With LDA, we obtain for InSbTe2 in R-3m a K0 of 43 GPa.